First-principles data

crystal	symmetry	functional	remark	mixing energy relative to ZnTe and BeTe in the F-43m structure [meV/atom]
BeZnTe2	P-4m2	HSE06	doubtful: it includes the strain energy of another functional's geometry	24.65